Computed values

crystal, system, functional, remark, energy of the crystal that it was cut from relative to the bulk β (C2/m) phase [meV per cation]
free-standing (11-20)-cut membrane of corundum-structured Ga2O3 (R-3c) comprising 3 cationic layers, "Miller indices referred to a 5.0 × 5.0 × 13.4 Å cell, clean surface", one-shot HSE06 on r2SCAN+rVV10 orbitals and geometries, not checked against measurements, 72.4